We ran HSE06 ΔSCF on r2SCAN+rVV10 geometries on a surface Al atom (bonded to 3 N, and to Xe of the adsorbate; 0.1 Å below the adsorbate-free surface's top heavy atom) beside reacted XeF2 (split into Xe (on Al) and 2 × F (on Al)) on clean AlN(101̄0) surface (surface coverage 1.08 nm⁻²) (remark: its lab check passed, but had no case like this; other products may be lower) and found that its Al 2p3/2 binding energy shift relative to the substrate peak is 0.75 eV.

When an Al atom (bonded to 3 Cl, and to 2 O of the surface) of intact adsorbed AlCl3 on clean m-HfO₂(001) (surface coverage 0.95 nm⁻²) is calculated with PBEsol ΔSCF on r2SCAN+rVV10 geometries (remark: not checked against measurements; the surface is metastable, as it has a lower form; at best metastable, as a reacted form is lower), the Al 2p3/2 chemical shift referenced to the aluminum atom bonded to 3 Cl in the free AlCl₃ molecule is -2.84 eV.

When a surface Al atom (bonded to F and 4 O, and to Cl of the adsorbate; 1.9 Å below the adsorbate-free surface's top heavy atom) beside intact adsorbed Cl2 on amorphous Al2O3 with 7.2 F per nm² (coverage 0.90 per nm²) is calculated with r2SCAN ΔSCF on r2SCAN+rVV10 geometries (remark: its lab check passed, but had no case like this; one small patch, and a learned potential made the glass; the surface is metastable, as it has a lower form), the Al 2p3/2 binding energy shift relative to the substrate peak is 0.76 eV, the initial-state contribution to the Al 2p3/2 core-level shift relative to the substrate peak is 0.67 eV and the final-state (screening) contribution to the Al 2p3/2 binding energy shift from the substrate line is 0.09 eV.

When an Al atom (in AlClHO; bonded to O and Cl, and to 2 O of the surface) of the adsorbed product of the step O-AlMeCl* + H2O → O-AlCl(OH)* + CH4 (earlier: AlMe2Cl monomer binds at O-H and loses Me as CH4) on hexagonal La₂O₃(0001) hydroxylated to 10.0 OH groups/nm² (surface coverage 0.83 nm⁻²) is calculated with PBEsol ΔSCF on r2SCAN+rVV10 geometries (remark: not checked against measurements; one of several forms of this termination; the surface is metastable, as it has a lower form; the product may have lower forms; a little less sure, as it converged slowly), the Al 2p3/2 core-level shift (CLS) referenced to Al coordinated by 2 C and Cl in the free AlMe2Cl molecule is -3.09 eV.

When a surface Al atom (bonded to 6 Ni and 3 Al, and to Cl of the adsorbate; 0.1 Å above the adsorbate-free surface's top heavy atom) beside intact adsorbed WOCl4 on clean NiAl(110) surface (surface coverage 1.08 nm⁻²) is calculated with RPBE ΔSCF on r2SCAN+rVV10 geometries (remark: its lab check passed, but had no case like this; partly dissociated, with a bond stretched by over 18%), the Al 2p3/2 binding energy shift relative to the substrate peak is 0.42 eV.

When an Al atom (in C2H5Al; bonded to C, and to 2 N and Ga of the surface) of reacted AlEt3 (split into C2H5Al (on Ga and N) and 2 × C2H5 (on Ga)) on clean GaN(101̄0) surface (surface coverage 1.01 nm⁻²) is calculated with PBEsol ΔSCF on r2SCAN+rVV10 geometries (remark: not checked against measurements; other products may be lower), the ΔE_B(Al 2p3/2) vs. gas-phase Al(C2H5)3 (Al bonded to 3 C) is 0.13 eV.